First-principles data

SrNiSn₂Ge (space group I4mm, #107); MACE-MPA-0 (machine-learned potential); bulk elastic modulus: 58 GPa
NbV₂C₂ (space group R-3m, #166); OFR2; calculated energy gap: 0.0 eV
MgTiIrRh (space group F-43m, #216); BEEF-vdW; DOS within ~0.2 eV of EF: 0.165 states/eV per atom; Fermi velocity averaged over the Fermi surface: 3.799 10⁵ m/s; GH: 89.24 GPa; E_Hill: 228.3 GPa; second-order elastic constant C11: 285.4 GPa; second-order elastic constant C12: 115.5 GPa
Cu₂SiO₃ (space group Cmc2₁, #36), +1.6% (100) biaxial strain; rVV10; volume: 13 Å3/atom